Simulation summary

HfZrO4 (hafnium zirconate) [Cmmm], scandium-on-hafnium substitution, at the chemical-potential limit giving the lowest formation energy, Δμ(Sc) = -8.01 eV, Δμ(Hf) = -9.21 eV (elemental references); r2SCAN with HSE06 band edges (remark: the host itself is unstable; the chemical potentials are unsure; not checked against measurements); charge-state +1 formation energy (EF at the VB maximum) 1.69 eV
MgZnO2 [Pmc21], interstitial N, an ordered alloy, in the growth that favours it most, with chemical potentials relative to the elements of -1.03 eV for N; r2SCAN with HSE06 band edges (remark: a lower state may be missing; an unsure finite-size correction; not checked against measurements); charge-state +3 formation energy (EF at the VB maximum) 1.71 eV
PbZrO3 [Pbam], Nb on Pb's site, on the 4h site with 8 O neighbours at a mean 2.73 Å, with the pure elements as reservoirs; HSE06 (remark: an unsure finite-size correction; a hybrid suits this metal reservoir poorly; not checked against measurements); charge-state -5 formation energy (EF at the VB maximum) 18.14 eV
ScAl7N8 [Cm], bromine-on-nitrogen substitution, ordered alloy, Wyckoff position 2a, neighbors: 4 Al, mean distance 1.94 Å, optimal growth conditions for incorporation on this site, element-referenced chemical potentials Br: -2.19 eV, N: -3.05 eV; r2SCAN with HSE06 band edges (remark: the host itself is unstable; the chemical potentials are unsure; not converged with the cell's size; not checked against measurements); charge-state +2 formation energy (EF at the VB maximum) -2.73 eV; midgap formation energy 2.62 eV
Ga3AlP4 [P-43m], molybdenum-on-aluminum substitution, ordered alloy, under the most favorable growth conditions for the defect, Δμ_Mo = -0.47 eV and Δμ_Al = -0.55 eV relative to the elemental phases; r2SCAN with HSE06 band edges (remark: not checked against measurements); charge-state -3 formation energy (EF at the VB maximum) 9.73 eV; midgap formation energy 2.78 eV
beta-trisilicon tetranitride [P63/m], germanium-on-silicon substitution, at the chemical-potential limit giving the lowest formation energy, Δμ(Ge) = 0 eV, Δμ(Si) = -1.6 eV (elemental references); r2SCAN with HSE06 band edges (remark: an unsure finite-size correction; not checked against measurements); charge-state -3 formation energy (EF at the VB maximum) 16.88 eV; charge-state -4 formation energy (EF at the VB maximum) 22.53 eV
1T-hafnium(IV) sulfide [P-3m1], platinum interstitial defect, chemical potentials referenced to the elemental phases; HSE06 (remark: a lower state may be missing; not converged with the cell's size; a hybrid suits this metal reservoir poorly; not checked against measurements); charge-state +4 formation energy (EF at the VB maximum) -1.46 eV; charge-state +3 formation energy (EF at the VB maximum) -1.26 eV
luzonite Ga3AlAs4 [P-43m], C on As's site, an ordered alloy, in the growth that favours it most, with chemical potentials relative to the elements of 0 eV for C and -0.86 eV for As; r2SCAN with HSE06 band edges (remark: not checked against measurements); charge-state -1 formation energy (EF at the VB maximum) 2.21 eV; midgap formation energy 1.37 eV
InAl3As4 [P-43m], iridium-on-aluminum substitution, ordered alloy, under the most favorable growth conditions for the defect, Δμ_Ir = -1.11 eV and Δμ_Al = -0.96 eV relative to the elemental phases; r2SCAN with HSE06 band edges (remark: not checked against measurements); charge-state +2 formation energy (EF at the VB maximum) 2.04 eV; charge-state +1 formation energy (EF at the VB maximum) 2.29 eV; charge-state 0 formation energy (EF at the VB maximum) 3.06 eV; charge-state -1 formation energy (EF at the VB maximum) 4.54 eV; charge-state -2 formation energy (EF at the VB maximum) 6.36 eV; charge-state -3 formation energy (EF at the VB maximum) 9.01 eV
magnesium aluminium oxide spinel [Fd-3m], tungsten-on-magnesium substitution, chemical potentials referenced to the elemental phases; HSE06 (remark: a hybrid suits this metal reservoir poorly; not checked against measurements); charge-state 0 formation energy (EF at the VB maximum) 8.88 eV; charge-state -2 formation energy (EF at the VB maximum) 21.74 eV
hafnon (hafnium(IV) silicate), rhenium-on-hafnium substitution, at the chemical-potential limit giving the lowest formation energy, Δμ(Re) = 0 eV, Δμ(Hf) = -6.71 eV (elemental references); r2SCAN with HSE06 band edges (remark: not checked against measurements); charge-state +3 formation energy (EF at the VB maximum) -3.27 eV; charge-state +2 formation energy (EF at the VB maximum) -2.28 eV; charge-state +1 formation energy (EF at the VB maximum) -0.19 eV; charge-state 0 formation energy (EF at the VB maximum) 2.95 eV; charge-state -1 formation energy (EF at the VB maximum) 7.53 eV; charge-state -2 formation energy (EF at the VB maximum) 13.57 eV
Ge4SeS3 [P-1], antimony-on-sulfur substitution, ordered alloy, 2i site, 3 Ge neighbors at 2.44 Å on average, most favorable growth conditions for the defect, Δμ_Sb = 0 eV, Δμ_S = -0.6 eV relative to the elements; r2SCAN+rVV10 with HSE06 band edges (remark: the defect may not keep this charge in a larger cell; not checked against measurements); charge-state +3 formation energy (EF at the VB maximum) 1.51 eV; charge-state +2 formation energy (EF at the VB maximum) 1.30 eV
B-ditantalum pentoxide [C2/c], cobalt interstitial defect, under the most favourable growth conditions for the dopant, Δμ_Co = 0 eV relative to the elemental phase; r2SCAN with HSE06 band edges (remark: a lower state may be missing; an unsure finite-size correction; not checked against measurements); charge-state +5 formation energy (EF at the VB maximum) -9.06 eV